optB88-vdW//rev-vdW-DF2 gives the reaction AlH2(acac)* → AlH2* + acac* on Cu(111) (acac: acetylacetonate) (remark: the same calculation in rev-vdW-DF2 missed its lab check; only an estimate, as no saddle converged; further bonds break past the saddle) an activation barrier from the adsorbed reactant of 1.95 eV and an energy of the transition state relative to the gas-phase reactant of 0.58 eV.

HSE06 on r²SCAN+rVV10 geometries predicts that zinc blende GaN with Zn on 12.5% of the cation sites and compensating vacancies on 4.17% of the N sites (stress-free, one quasi-random Ga42Zn6N46 cell) (remark: this method missed its lab check) has a computed band gap (counting any defect levels) of 1.64 eV.

B2GP-PLYP-D3(BJ)//ωB97X-D3(BJ) predicts that the gas-phase dissociative electron attachment e⁻ + SnH(CF3) → SnH⁻ + CF3 (remark: not checked against measurements) has a thermochemical threshold energy at 0 K of 1.23 eV.

B2GP-PLYP-D3(BJ)//ωB97X-D3(BJ) gives the gas-phase dissociative ionization e⁻ + Si(nBu)F2 → Si(nBu)F⁺ + F + 2 e⁻ (remark: not checked against measurements) a thermochemical threshold energy at 0 K of 13.16 eV.

r2SCAN gives CoSi2 (cobalt disilicide) (space group No. 225) (CaF2-type, uniaxial tensile stress along [100] superimposed on a fixed hydrostatic pressure of 8 GPa, other stresses relaxed, stress and strain measured from the pressurized state) (remark: run without spin, though a magnetic state lies lower at the highest stress; past the first instability in r2SCAN) a transverse strain (perpendicular to the load and to [010], at 15% tensile strain) of -5.0 %, a transverse strain (perpendicular to the load and to [010], at 17.5% tensile strain) of -5.6 %, a transverse strain (perpendicular to the load and to [010], at 20% tensile strain) of -6.2 %, a transverse strain (perpendicular to the load and to [010], at 22.5% tensile strain) of -6.8 %, a transverse strain (perpendicular to the load and to [010], at 25% tensile strain) of -7.2 % and a transverse strain (perpendicular to the load and to [010], at 27.5% tensile strain) of -7.6 %.

RPBE//rev-vdW-DF2 gives the reaction Ti(CH3CH(CH3)O)(CH3C(CH3)O)* → Ti(CH3CH(CH3)O)* + CH3C(CH3)O* on Al-terminated Al3Ti(110) (remark: the program warned about an electronic state; the saddle has no imaginary mode on a rigid slab) an activation barrier from the adsorbed reactant of 1.27 eV.

ωB97M-V//ωB97X-D3(BJ) predicts that the gas-phase dissociation BH2(SiH3) → BH(SiH3) + H (remark: not checked against measurements) has a bond dissociation energy at 0 K of 4.33 eV.

HSE06 on r²SCAN geometries predicts that a Zn atom (bonded to 4 O at 1.95 to 2.09 Å) in amorphous mixed oxide of indium, gallium and zinc in the atomic proportions 3:1:1 (undefected host, quenched structure no. 4) (remark: such values missed their lab check; a learned potential made the glass) has a quadrupole coupling C_Q of ⁶⁷Zn of 20.4 MHz.

r²SCAN ΔSCF on r²SCAN+rVV10 geometries gives bare monoclinic ZrO2(-111) (remark: its lab check passed, but had no case like this; its calibration, in a metal, may not carry over) a core-level Zr 3d5/2 binding energy (interior line, about 4 Å deep, from the vacuum level, calibrated to one measured line) of 186.73 eV.

HSE06 on r²SCAN geometries gives an In atom (neighbours O at 2.11, 2.13, 2.14 and 2.22 Å; nearest metal Ga at 3.14 Å; 1.69 Å from the defect) with the most spin in its sphere at an O vacancy holding one H (charge 0; as H on metal; the missing O was bonded to 1 In, 1 Ga and 2 Zn; nearest metals In at 1.7 Å, In at 2.2 Å, In at 2.3 Å, Zn at 2.9 Å and Ga at 3.4 Å) in amorphous mixed oxide of indium, gallium and zinc in the atomic proportions 4:2:3 (remark: a learned potential made the glass; this form is never the stable one in HSE06) a net s spin on the atom (in its PAW sphere) of 0.086 electrons, a net p spin on the atom (in its PAW sphere) of 0.076 electrons and a net d spin on the atom (in its PAW sphere) of 0.010 electrons.

r²SCAN-D4//ωB97X-D3(BJ) predicts that the gas-phase dissociative ionization e⁻ + Ru(PhEt)(C4H6) → Ru(PhEt)⁺ + 1,3-C4H6 + 2 e⁻ (PhEt: ethylbenzene, ligand: butadiene) (remark: not checked against measurements) has a thermochemical threshold energy at 0 K of 9.80 eV.

DD-r²SCAN gives the complex formed by a substitutional Si impurity at the Al site and a missing N atom in AlN (aluminium nitride) (most stable geometry for each charge state) (remark: not checked against measurements) a lowest principal value of the elastic dipole (positive if it expands the crystal) (charge 0) of -10.8 eV, a middle principal value of the elastic dipole (positive if it expands the crystal) (charge 0) of -10.8 eV and a highest principal value of the elastic dipole (positive if it expands the crystal) (charge 0) of 10.1 eV.

HSE06 ΔSCF on r²SCAN+rVV10 geometries predicts that a surface C atom (bonded to 3 H and Si; 0.8 Å below the surface's top heavy atom; one of 6 alike) of TMS-functionalized α-cristobalite SiO2(101) with 2.4 O-TMS and 2.4 OH per nm² (remark: its lab check passed, but had no case like this; one of several forms of this termination) has a core-level C 1s binding energy (from the vacuum level, calibrated to one measured line) of 288.86 eV.

ωB97M-V//r²SCAN+rVV10 predicts that the reaction AlCl3(CO)* + 3 H* (on O) → Al vacancy holding 3 H + AlCl3(CO)(g) at a top Al atom (originally bonded to 3 O) on pristine α-Al2O3(0001) (cell area 1.37 nm²) (remark: not checked against measurements; a state may be metastable) has a desorption energy of the etch product of 2.78 eV.

optB88-vdW//rev-vdW-DF2 gives the reaction Ti(CH3CH(CH2)CH3)I3* + H* → TiI3* + CH3CH(CH3)CH3* on Al-terminated γ-TiAl(110) (remark: this method puts whole depositions too far uphill) a reaction energy (each species adsorbed separately) of -0.20 eV.

LAK on r²SCAN geometries gives an O atom (bonded to 4 In; 3.27 Å from the defect) at an O vacancy holding one H (charge +1; as H on metal; the missing O was bonded to 1 In, 1 Ga and 2 Zn; nearest metals Ga at 1.9 Å, In at 2.3 Å, Zn at 2.6 Å, Zn at 3.1 Å and In at 3.6 Å) in a-InGaZnO4 (remark: such values missed their lab check; a learned potential made the glass; includes a lasting rearrangement of the glass) a quadrupole coupling C_Q of ¹⁷O of -2.33 MHz.

PBE0-D3(BJ) on r²SCAN+rVV10 geometries gives the reaction Al-O + H2O → Al-OH + H-O of one molecule with one Al-O bond in amorphous MgAl2O4 (at one 1.75 Å bond picked for a low product, with the attacked Al bonded to 4 O, and the leaving O to 2 Al and 1 Mg at angles of 96° and 132° to the bond) (remark: a learned potential made the glass) a computed gap of the cell at Γ (before the molecule comes) of 6.06 eV.

LDA gives AbA-BcB-AbA-stacked 3-layer WS2 (registry given bottom first, anions in caps) (remark: not checked against measurements) a lattice constant (fixed at the lone layer's) of 3.131 Å, an electrostatic potential step (vacuum above minus below) of 0.0 mV and an out-of-plane 2D polarization (positive upward) of 0.000 pC/m.

B2GP-PLYP-D3(BJ)//ωB97X-D3(BJ) predicts that gaseous SiCl(SH) (name: chloro(sulfanyl)silicon) (remark: not checked against measurements) has a vertical ionization energy of 9.37 eV, an adiabatic ionization energy of 8.98 eV, a vertical electron affinity of 0.60 eV, an adiabatic electron affinity of 0.93 eV and an anion vertical detachment energy of 1.48 eV.

HSE06 (partly with r²SCAN force constants) + T-matrix and Boltzmann transport predicts that a substitutional In impurity at the Ge site in zinc-blende GeSi (space group No. 216) (ordered model, q = -1, n_def = 1×10²⁰ cm⁻³, without phonon-carrier scattering) (remark: the same calculation in r2SCAN missed its lab check on dopants that give free carriers; the real, disordered material conducts heat much less well) has a lattice thermal conductivity at 300 K (with only the defect's mass change) of 89.6 W/(m K) and a lattice thermal conductivity at 300 K (with only the defect's force-constant change) of 90.5 W/(m K).

PBEsol gives the Al vacancy on Al/Li-terminated L12 Al3Li(110) (top atoms shifted to the lowest form found in the cut's own cell) (remark: the same calculation in r2SCAN missed its lab check on pure metals' adatoms; this form of the face wouldn't be stable in equilibrium) a migration barrier (along [001]) of 0.87 eV.

r²SCAN+rVV10 gives Sb_4 on clean distorted-cubic TaN(100) (non-reacted adsorption configuration) (remark: this method missed its lab check; the slab's magnetism may be an artefact; a soft, vacancy-free slab, unlike the real crystal) an energy of the heaped or upright form less the flat-lying form of 0.97 eV.

transition-state theory on HSE06-D3(BJ)//r²SCAN+rVV10 gives the reaction [C4H9S]* + MoO2Cl2 → Cl* + [C4H9S]MoO2Cl at a full inhibitor layer of butanethiol (bound by BuSH + OH* → C4H9S* + H2O; 3.1 per nm²) on a-Ta2O5 with an OH site density of 4.7 sites/nm² (supercell area 1.27 nm², p_gas = 10 Pa) (remark: not checked against measurements; an unconfirmed saddle; one patch of a glass that a learned potential made; the slab has a lower form; with estimated vibrations) a log10 of the net rate per site in s⁻¹, ignoring competing reactions (250 °C) of 3.8, a log10 of the net rate per site in s⁻¹, ignoring competing reactions (400 °C) of 2.7 and a log10 of the net rate per site in s⁻¹, ignoring competing reactions (550 °C) of 2.0.

RPBE predicts that an ordered alloy with Sn on 1 of 2 Ge sites in Ge (space group Fd-3m) (neutral GeSn cell of symmetry F-43m, in shear on (111) along [11-2], other stresses relaxed) (remark: not checked against measurements; earlier instabilities weren't tested) has an ideal shear strength (first peak of the true stress) of 3.22 GPa, an engineering shear strain at the peak stress of 24.5 % and a change in the ideal shear strength from the pure host's of -34.8 %.